{"formula": "BaGdO3", "sg": "R-3c", "xc": "r²SCAN", "Vzz(Ba) [×10²¹ V/m²]": 6.86, "η of the EFG at Ba": 0.00, "size of the Ba NMR quadrupolar coupling CQ [MHz]": 39.1, "highest nuclear quadrupole resonance frequency of barium [MHz]": 19.6, "Vzz(Gd) [×10²¹ V/m²]": 4.17, "η of the EFG at Gd": 0.00}
{"formula": "CsZn4SbO7", "sg": "P6_3mc", "xc": "r²SCAN", "ab-plane effective electron mass [mₑ]": 0.22, "electron effective mass along c [mₑ]": 0.21}